Calculations on the reaction O-H* + SiHCl3 → O-SiHCl2* + HCl (first ligand exchange) on α-cristobalite SiO2(101) with 4.9 single silanols per nm² (1.63 nm² cell) with r²SCAN+rVV10 yield a length of the new Si-O bond in the product of 1.60 Å. Calculations on the reaction NH2* + tBuCOOH → O2CtBu* + NH3 (tBuCOOH = pivalic acid) on amorphous Si₃N₄ with surface densities of 4.3 NH₂ and 4.3 NH per nm² (cell footprint 1.16 nm²) with r²SCAN+rVV10 (remark: its edge-sharing tetrahedra may be unusually reactive; one patch of a glass that a learned potential made; the slab has a lower form) yield a length of the new Si-O bond in the product of 1.69 Å. With r²SCAN+rVV10, we obtain for the etch step (*Si)3SiF + H2O2(g) → (*Si)2SiF(OH) + *Si(OH) (H2O2 breaking the Si-Si back bond) on Si(111) with one H on each top Si atom (simulation cell with a 1.15 nm² cross-section parallel to the surface) a length of the new Si-O bond in the product (shorter of two) of 1.69 Å and a length of the new Si-O bond in the product (longer of two) of 1.72 Å. With r²SCAN+rVV10, we obtain for the reaction SiMe(NMe2)3 → SiMe(NMe2)2* + NMe2* (SiMe(NMe2)3 = tris(dimethylamino)(methyl)silane) on non-crystalline Al₂O₃ with 7.2 surface OH groups per square nanometer (cell footprint 1.11 nm²) (remark: one patch of a glass that a learned potential made; other bonds change too; the slab has a lower form) a length of the new Si-O bond in the product of 1.62 Å and a length of the new N-Al bond in the product of 1.82 Å. Calculations on the reaction O-H* + SiMe3(NC4H8) → O-SiMe3* + pyrrolidine (first ligand exchange) on hydroxylated HfO₂ (monoclinic) (1̄11), 2.3 terminal + 2.3 bridging OH/nm^2 (cell cross-section 1.31 nm² parallel to the surface) with r²SCAN+rVV10 yield a length of the new Si-O bond in the product of 1.64 Å.